DFT results

[PBEsol] B2 MoTa: Poisson's ratio (Hill average) = 0.338, longitudinal speed of sound in a polycrystal = 5.125 km/s, transverse speed of sound in a polycrystal = 2.538 km/s, elastic Debye temperature = 334.3 K